Calculated properties

Q: What does LAK on r2SCAN geometries give for an In atom (neighbours O at 2.04, 2.07, 2.19, 2.19 and 2.30 Å; nearest metal In at 3.01 Å; 3.29 Å from the defect) at an O vacancy (charge +2; the missing O was bonded to 3 In; nearest metals In at 2.3 Å, In at 2.4 Å, In at 3.3 Å, In at 3.4 Å and In at 4.0 Å) in In2O3 in the amorphous state (remark: such values missed their lab check, which had only other elements; a learned potential made the glass; includes a lasting rearrangement of the glass)?
A: The ¹¹⁵In quadrupolar coupling constant C_Q is 284 MHz and the asymmetry ηQ of the quadrupole coupling tensor is 0.83.

Q: What does PBEsol give for zirconium nitride (ZrN) [No. 225] ([111] tensile test at a constant confining pressure of 4 GPa, other stresses relaxed, stress and strain measured from the hydrostatically compressed state) (remark: past the first instability in r2SCAN)?
A: The true stress σ at a tensile strain of 37.5% is 96.3 GPa, the true stress σ at a tensile strain of 40% is 98.0 GPa, the true stress σ at a tensile strain of 42.5% is 98.5 GPa, the true stress σ at a tensile strain of 45% is 97.7 GPa and the true stress σ at a tensile strain of 47.5% is 95.5 GPa.